Simulation summary

1. CaMn2Te3 (P-3m1), neutral Te vacancy (next to 3 Ca and 3 Mn), 24-atom cell, from the pure elements: SevenNet-0 (machine-learned potential) (remark: not the ground state) defect formation energy 2.6 eV
2. O3SnZn (R32), V_Zn⁰ center, 40-atom supercell, referenced to the pure elements: DFT-PBEsol defect formation energy 5.8 eV
3. CGeSi10 (P1), V_Si⁰ center (site 9 of 10), 36-atom supercell, referenced to the pure elements: DFT-PBE defect formation energy 3.0 eV
4. ordered Sn0.125Ge0.625Si0.25 (P3m1), V_Sn⁰ center, 32-atom supercell, referenced to the pure elements: DFT-PBE defect formation energy 1.6 eV